Computed values

Calculations on HfAl$_{2}$SrO$_{6}$ [R32, #155] (under 4 GPa pressure) with r²SCAN yield a lattice constant a of 5.221 Å, a lattice constant c of 12.65 Å, a density of 6.939 g/cm³, a mean distance to the nearest neighbour of 1.942 Å, a shortest distance from Al to its first shell of neighbours of 1.839 Å and a longest distance from Al to its first shell of neighbours of 1.943 Å.